First-principles data

Calculations on monoclinic CoVO4(001) (No. 12) (17.8 Å film) with r2SCAN+rVV10 (remark: doubtful: it includes the strain energy of another functional's geometry) yield a surface energy of 1.22 J/m2. With hybrid DFT (HSE06), we obtain for monoclinic RbO2F2(010) (No. 12) (6.6 Å film) (remark: doubtful: it includes the strain energy of another functional's geometry) a surface energy of 0.03 J/m2. With r2SCAN+SOC, we obtain for orthorhombic IrGe4(001) (No. 68) (8.5 Å film) (remark: doubtful: it includes the strain energy of another functional's geometry) a surface energy of 1.11 J/m2. Calculations on trigonal Sc3HfC2Sb2(11-20) (No. 156) (8.4 Å film) with DFT (PBEsol) (remark: doubtful: this method may have relaxed the cell to another structure than the given one) yield a surface energy of 1.70 J/m2.